Simulation summary

SnGe8Si (space group Cm) by PBEsol -> distance from tin to the closest atom in its first coordination shell 2.590 angstrom, longest center-to-vertex distance in the Sn coordination polyhedron 2.630 angstrom
MgSnZn2O4 (space group Cm) by rev-vdW-DF2 -> distance from tin to the closest atom in its first coordination shell 2.139 angstrom, longest center-to-vertex distance in the Sn coordination polyhedron 2.295 angstrom
AuIn2Sn2 intermetallic (space group C2/c) by PBE -> distance from tin to the closest atom in its first coordination shell 2.869 angstrom, longest center-to-vertex distance in the Sn coordination polyhedron 3.129 angstrom
magnesium tin oxide MgSn5O6 (space group Cm) by PBE -> distance from tin to the closest atom in its first coordination shell 2.230 angstrom, longest center-to-vertex distance in the Sn coordination polyhedron 2.281 angstrom
SnGeSi10 (space group Cm) by PBE -> distance from tin to the closest atom in its first coordination shell 2.528 angstrom, longest center-to-vertex distance in the Sn coordination polyhedron 2.580 angstrom
SnGeSi (space group Cm) by PBE -> distance from tin to the closest atom in its first coordination shell 2.588 angstrom, longest center-to-vertex distance in the Sn coordination polyhedron 2.778 angstrom
tin cadmium oxide SnCdO2 (space group Cm) by rev-vdW-DF2 -> distance from tin to the closest atom in its first coordination shell 2.172 angstrom, longest center-to-vertex distance in the Sn coordination polyhedron 2.697 angstrom
tin tungsten sulfide SnWS5 (space group C2) by PBEsol -> distance from tin to the closest atom in its first coordination shell 2.403 angstrom, longest center-to-vertex distance in the Sn coordination polyhedron 2.437 angstrom